Calculated properties

| crystal | space group | functional | mean distance from the Zn site to its 12 nearest neighbours [Å] |
|---|---|---|---|
| In5Zn | C2/m | PBEsol | 3.222 |
| AuZn2 | C2/m | PBEsol | 2.772 |